Formula  System  Method  Remark  Result
S diffusion along the coincidence interface of Mo(001) with TiN(001)  matched at 8:9 surface cells, rotated by 45°, TiN strained by -0.7% and -0.7%  RPBE  the same calculation in r2SCAN missed its lab check; an idealized interface  relative energy of substitutional S, referenced to the most stable S state there 0.00 eV; energy of the S_Mo–v_Mo pair above the most favourable S configuration there 0.09 eV; energy penalty for S as an interstitial or interstitialcy relative to its most stable state there 0.48 eV
diffusion of S along the (10-12)[1-210] symmetric tilt GB in hcp Ru  -  RPBE  the same calculation in r2SCAN missed its lab check  relative energy of substitutional S, referenced to the most stable S state there 0.00 eV; energy of the S_Ru–v_Ru pair above the most favourable S configuration there 0.77 eV; energy penalty for S as an interstitial or interstitialcy relative to its most stable state there 0.55 eV
S interfacial diffusion along the coincidence boundary between Cu(111) and 3C-SiC(111) terminated by Si  matched at 13:9 surface cells, rotated by 13.9°, SiC strained by -1.4% and -1.4%  r2SCAN meta-GGA  this method missed its lab check; an idealized interface  relative energy of substitutional S, referenced to the most stable S state there 0.00 eV; energy of the S_Cu–v_Cu pair above the most favourable S configuration there 0.75 eV; energy penalty for S as an interstitial or interstitialcy relative to its most stable state there 1.79 eV
S diffusion along the coincidence interface of Ru(0001) with Si-terminated 3C-SiC(111)  matched at 4:3 surface cells, rotated by 30°, SiC strained by 1.4% and 1.4%  r2SCAN meta-GGA  this method missed its lab check; an idealized interface  relative energy of substitutional S, referenced to the most stable S state there 0.00 eV; energy of the S_Ru–v_Ru pair above the most favourable S configuration there 1.07 eV; energy penalty for S as an interstitial or interstitialcy relative to its most stable state there 1.36 eV